Formula & Theory & Remark & log10 k at 100 °C (high-pressure limit, k in cm³ molecule⁻¹ s⁻¹) & log10 k at 200 °C (high-pressure limit, k in cm³ molecule⁻¹ s⁻¹) & log10 k at 300 °C (high-pressure limit, k in cm³ molecule⁻¹ s⁻¹) & log10 k at 400 °C (high-pressure limit, k in cm³ molecule⁻¹ s⁻¹) \\
\hline
the gas-phase protolysis AlH(CH3)2 + CH3C(O)OH → AlH(CH3C(O)O)(CH3) + CH4 & transition-state theory with Eckart tunneling on ωB97M-V//ωB97X-D3(BJ) & this method missed its lab check on rates; in ωB97M-V at 300 °C it's limited by collisions, so only an upper bound; overstated, as the saddle lies below the reactants & -9.4 & -9.3 & -9.3 & -9.5 \\